{"compound": "La3TaO7", "space_group": "C2221", "method": "GGA-PBEsol", "theoretical Eg (direct) [eV]": 3.799, "observed": "La3TaO7 (orthorhombic weberite, Cmcm): band gap = 4.6 eV"}
{"compound": "F4 Hg1 Sr1", "space_group": "P4/mmm", "system": "1/1 superlattice", "method": "HLE17", "conduction-band effective mass [mₑ]": 0.70}
{"compound": "Al2 Ga1 Mg2", "space_group": "P2/m", "method": "PET-OMat-S (machine-learned potential)", "remark": "doubtful", "E_form [eV per atom]": -0.03}
{"compound": "Sr6SSe3Te2", "space_group": "C2/m", "system": "on the lattice of Ba6SSe3Te2", "method": "HSE", "theoretical E_gap [eV]": 2.86}